Simulation summary

Q: What does DFT-r2SCAN give for CaYCuTeS2 [Cmcm] (at 300 K)?
A: The median free path ℓ of the phonons that carry heat is 26 nm, the median group velocity of heat-carrying phonons is 2.2 km/s and the median phonon lifetime (heat-carrying modes) is 11 ps.

Task: estimate the DFT-r2SCAN result for BaGeO3 [P212121] (at 300 K).
Answer: median free path ℓ of the phonons that carry heat 16 nm, median group velocity of heat-carrying phonons 2.0 km/s and median phonon lifetime (heat-carrying modes) 7.7 ps